We ran DFT (PBEsol) on the band of the symmetric Si-Cl stretch of Cl bonded to Si (mixed with the skeletal bend at Si bonded to C, two Cl and O; one mode per cell) at the reacting site after the step O-H* + Si(nPr)Cl3 → O-Si(nPr)Cl2* + HCl on α-cristobalite SiO2(101) surface with 4.9 single silanol groups per nm² (1.6 nm² cell) (remark: not checked against measurements; the product may have lower forms) and found that its infrared intensity (per cell, field normal to the surface) is 12 km/mol. When the band of the bend of SiH bonded to Ru and three Si (the lower in wavenumber of 2 such; one mode per cell) at the reacting site after the step Si-H* + RuCp2 → Si-Ru(C5H5)* + CpH on Si(100)-(2×1), with one H on each dimer atom (1.2 nm² cell) is calculated with DFT (PBEsol) (remark: not checked against measurements; the product may have lower forms), the infrared intensity (per cell, field normal to the surface) is 0.3 km/mol.